* Mo3Pt4Co (Cmm2): vdW-DF density of states within about 0.2 eV of the Fermi energy 0.988 states/eV per atom
* AuCu3-type PuPt3: AM05 (remark: doubtful) density of states within about 0.2 eV of the Fermi energy 3.095 states/eV per atom, spin polarization ratio near the Fermi energy 94.73 %, maximum local spin moment 4.517 μB